When a substitutional beryllium impurity at the silicon site (Be<sub>Si</sub>) in β-Si<sub>3</sub>N<sub>4</sub> (1×10²⁰ cm⁻³ of defects in the -2 charge state, neglecting phonon-carrier scattering) is calculated with PBEsol (partly with r²SCAN force constants) + T-matrix and Boltzmann transport (remark: the same calculation in r2SCAN missed its lab check on dopants that give free carriers; the defect's scattering is probably a little low; the change in the bonds probably reaches beyond the atoms calculated; this method makes the pure crystal's conductivity far too high), the κ<sub>L</sub> (⊥ c, 300 K) is 94.3 W m-1 K-1 and the κ<sub>L</sub> ∥ c at 300 K is 202 W m-1 K-1.
When the gas-phase dissociative electron attachment e⁻ + SnH3(NMe2) → SnH3⁻ + NMe2 is calculated with PBE0-D3(BJ)//ωB97X-D3(BJ) (remark: not checked against measurements), the thermochemical threshold E<sub>th</sub>(0 K) is 0.57 eV.
When the ligand transfer F* + AlCl(CH3)2 → CH3* + AlFCl(CH3), which hands CH3 to a top Ga atom (originally bonded to 3 F and 2 O) on fluorinated β-Ga<sub>2</sub>O<sub>3</sub>(010) with 11.6 F/nm² (in-plane supercell area: 1.37 nm2) is calculated with rev-vdW-DF2//r²SCAN+rVV10 (remark: r2SCAN+rVV10 missed its lab check on barriers; a higher saddle may lie on the way; the saddle covers only a later part of the step; the saddle may be that of another motion; the surface is metastable, as it has a lower form), the forward activation energy, relative to the initial state (IS) is 0.07 eV, the TS energy relative to separated reactants is -2.21 eV and the overall activation energy with desorption included, taken as the largest climb from any state to a later one is 1.28 eV.
We ran rev-vdW-DF2//r²SCAN+rVV10 on the reaction SiH2Cl2(g) → SiH2Cl* + Cl* (dissociative adsorption; the two halves go to the two atoms of one dimer) at whichever two nearby dimer atoms give the lowest path (bare Si and bare Si) on clean Si(001)-2×1, strained by +1.5% in its plane (2.44 nm² cell) (remark: r2SCAN+rVV10 missed its lab check on barriers; a barrierless path may exist) and found that its activation barrier relative to the adsorbed state is 0.15 eV, its transition state energy with respect to the isolated reactants is -0.27 eV, its E<sub>a</sub>,rev is 1.97 eV and its maximum uphill energy along the reaction pathway, from any state to any later one is 0.15 eV.